{"formula": "Mn2CoGa", "sg": "P4/nmm", "xc": "r2SCAN", "mean atomic volume [Å3/atom]": 12.9}
{"formula": "Sr3La3Zn2RuO12", "sg": "Cm", "xc": "r2SCAN", "mean atomic volume [Å3/atom]": 13.9}